Computed values

1. I41/a SrMoO4(112) on Pnma YF3(101): r²SCAN+rVV10 with HSE06 band edges barrier height for holes going from the film to the substrate 2.15 eV, barrier height for electrons going from the substrate to the film -2.98 eV
2. I-4 ZnIn2Te4(100) on F-43m AlSb(100): r²SCAN+rVV10 with HSE06 band edges barrier height for holes going from the film to the substrate -0.0381 eV, barrier height for electrons going from the substrate to the film -0.146 eV
3. Cmcm Ta<sub>3</sub>N<sub>5</sub> (001)/P6<sub>3</sub>/mmc GaSe (0001) heterojunction: r²SCAN+rVV10 with HSE06 band edges barrier height for holes going from the film to the substrate 0.359 eV, barrier height for electrons going from the substrate to the film 0.800 eV
4. C2/c SrSiO3(11-1) on Fm-3m K2S(110): r²SCAN+rVV10 with HSE06 band edges barrier height for holes going from the film to the substrate -2.53 eV, barrier height for electrons going from the substrate to the film 0.572 eV